Computed values

compound	space group	case	method	elastic constant C33 [GPa]	elastic constant C44 [GPa]	Poisson's ratio (Hill average)	longitudinal speed of sound in a polycrystal [km/s]	transverse speed of sound in a polycrystal [km/s]	elastic Debye temperature [K]	experiment
W3Ta2	I4/mmm	-	DFT-HSE06	441.2	82.60	0.338	4.734	2.339	306.7	Ta0.40W0.60 (alloy, A2 (bcc), Im-3m): Debye temperature = 317 K (calorimetric, low-temperature limit)
Sr4PdCuZn2	P-6m2	on the lattice of Ba4PdCuZn2	rVV10	10.29	2.74	0.258	2.172	1.240	122.8	-